First-principles data

| formula | functional | remark | result |
|---|---|---|---|
| amorphous Ga20Si16Ge14S50 | r2SCAN with HSE06's shift | a learned potential made the glass; this method failed a lab check: Tauc gap, between like materials | calculated Tauc gap 1.26 eV |
| amorphous Si50B44K6 oxide | r²SCAN | a learned potential made the glass | static dielectric constant 4.15 |
| amorphous Fe-Co-Y-B alloy (27 at.% Co, 18 at.% Y and 6 at.% B, balance Fe) | r²SCAN | a learned potential made the glass | density 6.794 g/cm³; mean coordination 11.8; mean bond length 2.701 Å; formation energy 0.0588 eV/atom |
| a-Ge₃Te₅Se₂ | r2SCAN+rVV10 | a learned potential made the glass | density 5.091 g/cm³; Young's modulus 19.1 GPa; mean coordination 2.61; mean bond length 2.584 Å; formation energy -0.0121 eV/atom |
| amorphous aluminum silicon magnesium oxide (Al₀.₄₄Si₀.₃₂Mg₀.₂₄O₁.₅₄) | r2SCAN with HSE06's shift | a learned potential made the glass | calculated Tauc gap 5.76 eV; refractive index at 633 nm 1.606 |
| amorphous Ge43Sb7Se50 | r2SCAN+rVV10 | a learned potential made the glass | density 4.823 g/cm³; Young's modulus 27.5 GPa; mean coordination 2.98; mean bond length 2.514 Å; formation energy -0.118 eV/atom |
| amorphous Hf68Sc22Al10 oxide | r²SCAN | a learned potential made the glass | static dielectric constant 17.9 |
| amorphous As5Te90Se5 | r2SCAN with HSE06's shift | a learned potential made the glass | refractive index at 1550 nm 4.939 |